Calculated properties

1. Na3LiV4O12 in C2: DFT-PBEsol mean atomic volume 13.3 Å^3/atom